We ran r2SCAN on the metal with the most spin at an O vacancy holding one H (charge 0; with one electron trapped on metals) in InGaZnO4 with an amorphous structure (remark: not checked against measurements; a learned potential made the glass; this method's Ga and In couplings were 30 to 70% too small in two measured radicals; the isotropic part lacks core polarization; such forms are almost never the stable ones; most sites may ionize in a larger cell; some sites aren't minima in HSE06; some sites ionize in HSE06; some sites have a separate and much higher structure than the next lower charge's) and found that its isotropic ¹¹⁵In hyperfine coupling (mean over the 4 sites where it's bonded to 5 O) is 2813 MHz.